First-principles data

chlorine at the coincidence-lattice interface between Ru(0001) and the Si-terminated (111) face of cubic 3C-SiC, most stable site, one solute atom per 0.76 nm², matched at 4:3 surface cells, rotated by 30°, SiC strained by 1.4% and 1.4% by r2SCAN meta-GGA (remark: an idealized interface, with no sites tried inside the SiC) => r_min(Cl–Si) measured from the solute 2.15 Å, r_min(Cl–Ru) measured from the solute 2.36 Å, Bader charge of solute Cl -0.75 e, local magnetic moment of the Cl solute from Hirshfeld analysis 0.00 μB, site volume of the Cl solute from Voronoi tessellation 15.9 Å³
Cl_Mo at the (103)[010] symmetric tilt grain boundary in C11b MoSi₂, most stable site, one solute atom per 0.99 nm² by r2SCAN meta-GGA => r_min(Cl–Si) measured from the solute 2.16 Å, Bader charge of solute Cl -1.09 e, site volume of the Cl solute from Voronoi tessellation 14.4 Å³
Cl on the Ti site at the (101) twin boundary in C54 TiSi₂, most stable site, one solute atom per 0.80 nm², with a the shortest axis and c the longest by r2SCAN meta-GGA => r_min(Cl–Si) measured from the solute 2.30 Å, r_min(Cl–Ti) measured from the solute 2.51 Å, Bader charge of solute Cl -0.91 e, site volume of the Cl solute from Voronoi tessellation 15.6 Å³
Cl substituting for Mo at the coincidence interface of tetragonal MoSi2(110) with N-terminated wurtzite AlN(000-1), most stable site, one solute atom per 0.71 nm², matched at 4:9 surface cells, rotated by 0.1°, AlN strained by -2.8% and -3.1% by r2SCAN meta-GGA (remark: an idealized interface, with no sites tried inside the AlN) => r_min(Cl–Si) measured from the solute 2.21 Å, r_min(Cl–Mo) measured from the solute 2.56 Å, r_min(Cl–N) measured from the solute 2.58 Å, Bader charge of solute Cl -0.75 e, site volume of the Cl solute from Voronoi tessellation 19.0 Å³
Cl substituting for Co at the coincidence interface of CoAl(110) with Si-terminated 3C-SiC(111), most stable site, one solute atom per 0.90 nm², matched at 8:11 surface cells, rotated by 12.4°, SiC strained by 3.1% and -3.3% by r2SCAN meta-GGA (remark: an idealized interface, with no sites tried inside the SiC; may not be fully relaxed; the host has moments that may be an artifact; the interface was relaxed in a higher electronic state) => r_min(Cl–Si) measured from the solute 2.13 Å, r_min(Cl–Al) measured from the solute 2.23 Å, r_min(Cl–Co) measured from the solute 2.25 Å, r_min(Cl–C) measured from the solute 2.82 Å, Bader charge of solute Cl -1.10 e, site volume of the Cl solute from Voronoi tessellation 14.9 Å³
Cl substituting for Al at the coincidence interface of Al3Sc(111) with Si-terminated 3C-SiC(111), most stable site, one solute atom per 1.16 nm², matched at 4:13 surface cells, rotated by 13.9°, SiC strained by 4.1% and 4.1% by r2SCAN meta-GGA (remark: an idealized interface, with no sites tried inside the SiC) => r_min(Cl–Si) measured from the solute 2.20 Å, r_min(Cl–Al) measured from the solute 2.70 Å, r_min(Cl–Sc) measured from the solute 2.84 Å, Bader charge of solute Cl -0.97 e, local magnetic moment of the Cl solute from Hirshfeld analysis 0.00 μB, site volume of the Cl solute from Voronoi tessellation 19.7 Å³
Cl substituting for Co at the coincidence interface of B20 CoSi(001) with Ta-terminated WC-type TaN(0001), most stable site, one solute atom per 1.54 nm², matched at 8:21 surface cells, rotated by 0°, TaN strained by -0.5% and -1.5% by r2SCAN meta-GGA (remark: an idealized interface, with no sites tried inside the TaN; the host has moments that may be an artifact; the interface was relaxed in a higher electronic state) => r_min(Cl–Si) measured from the solute 2.27 Å, r_min(Cl–Ta) measured from the solute 2.33 Å, r_min(Cl–Co) measured from the solute 2.39 Å, r_min(Cl–N) measured from the solute 2.99 Å, Bader charge of solute Cl -0.99 e, site volume of the Cl solute from Voronoi tessellation 13.5 Å³